Calculated properties

* TiWC (P3m1, trigonal): PET-OMat-S (machine-learned potential) lowest optical-branch frequency at the BZ center (negative for an imaginary mode) 185.9 1/cm
* YScIn2N4 (Pm): PET-OMAD-S (machine-learned potential) lowest optical-branch frequency at the BZ center (negative for an imaginary mode) 86.08 1/cm
* InGaP2 (P3m1), +1.5% biaxial strain in the (0001) plane: DFT-PBE lowest optical-branch frequency at the BZ center (negative for an imaginary mode) 47.11 1/cm
* CaCd2P2 (P-3m1, trigonal), on the lattice of CaCd2As2: DFT-r2SCAN lowest optical-branch frequency at the BZ center (negative for an imaginary mode) 70.53 1/cm